According to optB88-vdW, the Ir-Rh compound IrRh (space group #47) (-1.5% [001] uniaxial strain, lateral dimensions fixed) has a density of states within about 0.2 eV of the Fermi level of 1.116 states/eV per atom. According to MACE-MPA-0 (machine-learned potential), Hg3 S1 Te2 (space group #164) has an energy of formation of 0.00 eV per atom.